Mg at the Σ11 (113)[1-10] symmetric tilt grain boundary in fcc Rh, one solute atom per 0.84 nm² by r²SCAN (remark: this method missed its lab check) -> E_seg at the most favorable segregation site, relative to a substitutional site in bulk Rh (negative if bound) -0.20 eV